Computed values

C₈O₄S₂ (Pca2₁) by rVV10 → electron effective mass m* 4.31 mₑ